crystal, space group, method, volumetric mass density [g/cm³], ΔE vs. competing phases [meV per atom], E_coh [eV per atom], density of states at the Fermi energy [per eV per atom]
orthorhombic V2TcSi, Ama2, r²SCAN, 7.35, -25, 5.72, 0.53